{"compound": "tetragonal MgTiZr2", "space_group": "P4/mmm, No. 123", "system": "neutral Zr antisite on the Ti site, 36-atom supercell, elemental reference states", "method": "HSE06", "remark": "doubtful: it includes the strain energy of another functional's geometry", "formation energy [eV]": 0.25}
{"compound": "rhombohedral Cd5Se3Te4Zn2", "space_group": "R3m, No. 160", "system": "neutral Zn vacancy (next to 1 Se and 3 Te), 42-atom supercell, elemental reference states", "method": "r2SCAN", "formation energy [eV]": 2.98}
{"compound": "tetragonal CsH2Rb", "space_group": "P4/mmm, No. 123", "system": "neutral Rb vacancy, 32-atom supercell, elemental reference states", "method": "LDA", "remark": "doubtful: it includes the strain energy of another functional's geometry", "formation energy [eV]": 2.44}
{"compound": "monoclinic Si2Sn3", "space_group": "Cm, No. 8", "system": "neutral Sn vacancy (site 1 of 6), in the silicon-rich limit, using a cell of 30 atoms", "method": "HSE06", "remark": "doubtful: it includes the strain energy of another functional's geometry", "formation energy [eV]": 1.98}